DFT results

HISS gives oxygen interstitial close to the amorphous HfO2/amorphous InGa3Zn2O8 interface (0.1 Å into the amorphous HfO2 from interface 2, bonded to 1 Hf + 2 O at charge +2, bonded to 2 Hf + 1 In at charge -2) (remark: one site in one model; a metastable level in HSE06; the same calculation in HSE06 missed its lab check) a (0/-1) charge transition level above the VBM of amorphous InGa3Zn2O8 of 2.91 eV. TASK predicts that O-site N near the a-Al2O3/a-InGa3Zn2O8 interface (0.2 Å into the amorphous InGa3Zn2O8 from interface 1, at a site bonded to 1 Al + 1 Ga + 1 Zn) (remark: one site in one model; the glass itself may hold the carrier; a nearby site is lower; a lower state of another sort isn't counted; includes a wider rearrangement of the stack; not converged with the cell's size; the same calculation in HSE06 missed its lab check) has a (+4/+3) charge transition level above the VBM of amorphous InGa3Zn2O8 of 0.25 eV.